First-principles data

Within r²SCAN, interstitial O atom in the vicinity of the a-HfO2/a-In2O3 interface (a-In2O3 side, 1.4 Å from interface 1, nearest neighbors 2 In and 1 O (q = +2), 4 In (q = -2)) (remark: one site in one model; a metastable level in HSE06; the glass itself may hold the carrier; includes a wider rearrangement of the stack; the defect moves or rebonds away from this site; not converged with the cell's size; its depth differs with its charge; the same calculation in HSE06 missed its lab check) is found to have a defect level (+2/+1) above E_V of a-In2O3 of 0.50 eV.